Simulation summary

single Ir atom on free-standing graphene with a six-atom vacancy (one ring removed) whose 6 edge atoms are substituted by O was studied in r2SCAN+rVV10 (remark: this method missed its lab check), where its energy of the transition state for crossing the sheet, with the free atom as zero equals -0.50 eV and its relative energy of the pass-through transition state (zero: adatom on pristine sheet) equals 0.69 eV.

Within HSE06 at r2SCAN's lattice, B on Si's site next to Sc on Si's site in 4H-SiC (P63mc) (4H polytype, charge 0, C1 symmetry, local vibrational mode: the 2nd highest of 3, mostly of atoms other than the defect's B, in a phonon gap) (remark: its lab check passed, but had no case like this) is found to have an ω_harm of 688 cm⁻¹.

Within DFT (r2SCAN), aluminum-doped GaP (F-43m) with a dopant concentration of 7.7×10²⁰ atoms/cm³ (3.12% of the gallium replaced) (periodically repeated neutral dopants, lattice constants fixed at the undoped r2SCAN values) (remark: not checked against measurements) is found to have a mean linear eigenstrain of the cell of 0.014 %, a doping-induced linear strain coefficient β (ε = βN) of 0.19 Å^3 and a calculated energy gap change attributable purely to doping-induced lattice strain of 0.001 eV.

Within HISS + one-dimensional multiphonon theory with HSE06 coupling, the H–N complex (H_i–N_O) in alpha-quartz SiO2 (net spin moment: 1 μB for charge +1, 0 μB for charge 0) (remark: such values missed their lab check badly, and real capture can be far faster) is found to have a direct multiphonon hole capture cross-section at 300 K, charge state 0 of 2.6e-16 cm².

the reaction Rh(cyclo[CCHCHCHCH])(CO)2* → Rh(CO)2* + cyclo[CCHCHCHCH]* on Si-terminated MnP-type RhSi(011) (axes b < a < c) was studied in harmonic transition-state theory on rev-vdW-DF2 (remark: this method missed its lab check on barriers; an adsorbate's ring lies on the surface, and has nearly left its metal), where its base-10 logarithm of the forward reaction rate constant in s⁻¹ at 200 °C equals 6.8, its base-10 logarithm of the forward reaction rate constant in s⁻¹ at 300 °C equals 7.9 and its base-10 logarithm of the forward reaction rate constant in s⁻¹ at 400 °C equals 8.7.

An O atom (bonded to 3 Ga; 3.92 Å from the defect) at interstitial H (charge -1; as a hydroxyl; nearest metals Ga at 2.5 Å, Ga at 2.6 Å, Ga at 2.8 Å, Ga at 3.0 Å and Ga at 3.2 Å) in amorphous In-Ga-O with In:Ga = 1:5 was studied in DFT (r2SCAN) (remark: such values missed their lab check; a learned potential made the glass; metals trap two of the electrons, and in HSE06 such forms are almost never as stable as charge +1; includes a lasting rearrangement of the glass), where its ¹⁷O quadrupolar coupling constant C_Q equals 3.34 MHz and its η (EFG) equals 0.55.

Sc on Hf's site next to Zr on Hf's site in monoclinic HfO2 (P21/c) (charge +1, spin 1, about C1 symmetry, nucleus: O with 2 Hf at 2.16 to 2.26 Å and 1 Sc at 2.19 Å, 2.73 Å from the atom with the most spin) was studied in hybrid DFT (HSE06), where its isotropic ¹⁷O HFCC equals -25.9 MHz, its A_dip(¹⁷O) (A∥ = A_iso + 2A_dip) equals -57.7 MHz, its ¹⁷O quadrupole coupling constant equals -13.5 MHz, its quadrupole asymmetry parameter equals 0.11, its net spin within the atom's Voronoi cell equals 0.809 electrons and its spin-up minus spin-down s occupation in the atom's PAW sphere equals 0.012 electrons.

Within HSE06 on r2SCAN geometries, an O atom (bonded to 1 In and 2 Ga; 3.38 Å from the defect) at an O vacancy (charge +2; the missing O was bonded to 3 In and 1 Ga; nearest metals In at 2.4 Å, Ga at 2.5 Å, In at 2.5 Å, In at 2.6 Å and Ga at 3.3 Å) in amorphous In-Ga-O with In:Ga = 2:1 (remark: such values missed their lab check; a learned potential made the glass; includes a lasting rearrangement of the glass) is found to have a ¹⁷O quadrupolar coupling constant C_Q of 6.31 MHz.

chd* → cyclo[CH2CHCHCHCHCH]* + H* on Rh(111) with 9.9 F nm⁻² preadsorbed (1.01 nm² cell, chd: 1,3-cyclohexadiene) was studied in RPBE//rev-vdW-DF2 (remark: any barrier to entering the layer is left out), where its ETS − E(gas-phase reactant) equals -0.25 eV.

An O atom (bonded to 4 Zn; 3.48 Å from the defect) at interstitial H (charge -1; as a hydroxyl; nearest metals Zn at 2.5 Å, Zn at 2.5 Å, Zn at 2.6 Å, Zn at 2.6 Å and Zn at 2.9 Å) in amorphous Ga-Zn oxide (Ga:Zn = 1:5) was studied in HSE06 on r2SCAN geometries (remark: such values missed their lab check; a learned potential made the glass; it may ionize in a larger cell; metals trap two of the electrons, and in HSE06 such forms are almost never as stable as charge +1; includes a lasting rearrangement of the glass), where its ¹⁷O quadrupolar coupling constant C_Q equals -3.30 MHz.

Within r2SCAN+rVV10, the reaction HF(g) → HF(surface, split or whole) on GaN(10-10) passivated by one NH2 on each outermost Ga and one H on each outermost N, with 1.0 HF per nm² adsorbed (0.99 nm² supercell) (remark: not checked against measurements) is found to have a coverage-averaged reaction energy, 0 → this coverage of -1.42 eV.

Within RPBE at r2SCAN's lattice, the Si–N complex (Si_Al–N_O) in rhombohedral LaAlO3 (C1-symmetric defect with net charge +4) is found to have an interatomic distance d_Si–O from the defect Si, averaged over 3 adjacent O atoms of 1.613 Å and an interatomic distance d_N–O from the defect N, averaged over 2 adjacent O atoms of 1.471 Å.